DFT results

- single Cl atom on a pristine freestanding 1H-MoS$_{2}$ monolayer: r²SCAN+rVV10 (remark: bonds of the sheet break open; new bonds form within the sheet; the atom probably desorbs more easily than it passes) zero-point energy correction to the permeation barrier from the adsorption site 0.02 eV
- one O atom on free-standing monolayer h-BN with a single B vacancy whose 3 rim atoms are replaced by O: r²SCAN+rVV10 (remark: bonds of the sheet break open; changing places with one of the sheet's atoms may be far easier) zero-point energy correction to the permeation barrier from the adsorption site 0.00 eV